First-principles data

| Crystal | System | Functional | Remark | Areal density of O(film)–Al(electrode) contacts [per nm²] | Shortest O(film)–Al(electrode) distance [angstrom] | Average O–Al contact length (O in the film, Al in the electrode) [angstrom] | Areal density of O(film)–Ru(electrode) contacts [per nm²] | Shortest O(film)–Ru(electrode) distance [angstrom] | Average O–Ru contact length (O in the film, Ru in the electrode) [angstrom] |
|---|---|---|---|---|---|---|---|---|---|
| short-circuited metal-ferroelectric-metal capacitor with (001)-oriented Pca21 Hf0.5Zr0.5O2 and RuAl(110) electrodes | 8 cation planes thick, ordered alloy, CsCl-type RuAl strained to fit the film, abrupt single-domain model, polarization counted from cubic fluorite, with 1/2 O removed for each outermost cation at its top interface, polarized toward the top interface, at the interface that the polarization points toward | r2SCAN+rVV10 | not checked against measurements; the film reconstructed here | 1.3 | 1.90 | 1.90 | 2.5 | 2.38 | 2.45 |